First-principles data

CuAgBr2 (P4/mmm) by BLYP (remark: doubtful: it includes the strain energy of another functional's geometry) → ΔH_mix relative to AgBr (Fm-3m) and CuBr (Fm-3m) 31.03 meV atom⁻¹